Simulation summary

compound; symmetry; system; method; remark; result
CoPt; #141; (110) surface plane, 9.2 Å thick film; MS-PBEl; -; work function 4.71 eV
Heusler AlNi2V; -; -; GGA-PBEsol; -; energy of formation -0.40 eV per atom
Cd3MgSTe3; #160; (11-20) surface plane, 4.5 Å thick film; HISS; doubtful: it includes the strain energy of another functional's geometry; surface energy 0.24 J/m²
RhRuTiZn; -; (110)-oriented film, ~8 Å thick, outermost Rh replaced by Ni; optB86b-vdW; -; work function 4.61 eV
S2SnTe2Zr; #156; Fe on the Sn site (next to 6 Te), site fraction 1/8; DFT-LDA; -; "density of states within about 0.4 eV of the Fermi level 0.380 states/eV per atom; spin polarisation near the Fermi level -9.59 %; net spin moment of the cell 2.038 μB; largest spin moment on one atom 2.200 μB"
Al9Mo3Ti4; #123; neutral Ti vacancy defect (site 2 of 3), 32-atom simulation cell; r²SCAN; -; "mean outward shift of the defect site's first shell of neighbours -0.030 Å; largest shift of a host atom 0.043 Å"
CaFeMnSi2; #119; (100) surface plane, 7.7 Å thick film; optB86b-vdW; -; work function 4.01 eV
Na2CoSnO4; P2/m; F substituting for O (3-fold site), 1 in 16; r²SCAN; -; substitution energy 0.10 eV
Co4Fe5Ni; #83; (101) surface plane, 10.3 Å thick film; r²SCAN; -; surface energy 2.76 J/m²
BaIn2Te4; I422; (100) surface, 16.9 Å film; r2SCAN+D3(BJ)-ATM; -; surface energy 0.29 J/m²
OsBiSe; P21/c; (010) surface, 12.8 Å film; HISS; -; ionization potential 4.88 eV
distrontium cuprate (Sr2CuO3); #71; -; HSE; -; density of states within about 0.4 eV of the Fermi level 0.089 states/eV per atom